DFT results

We ran r²SCAN+rVV10 on the (101̄0) surface of hexagonal YbNiAl intermetallic (P6̄2m) (11.4 Å film) (remark: doubtful) and found that its N(E) within ~0.2 eV of EF is 1.626 states/eV per atom.

We ran HSE06 hybrid DFT on a (110) film of MgCo3Al2 (about 8 Å thick, with Tl for the outermost Al) and found that its N(E) within ~0.2 eV of EF is 0.237 states/eV per atom, its spin polarization near the Fermi level is 12.65 % and its largest on-site spin moment is 1.962 μ_B.